Calculated properties

When AlIr2Mn (R-3m, #166) is calculated with PBEsol with spin-orbit coupling in second variation, the orbital magnetic moment of the most magnetic atom (PBEsol) is 0.078 μ_B.
When B2FeTaW (Cmmm, #65) is calculated with PBEsol with spin-orbit coupling in second variation, the orbital magnetic moment of the most magnetic atom (PBEsol) is 0.144 μ_B.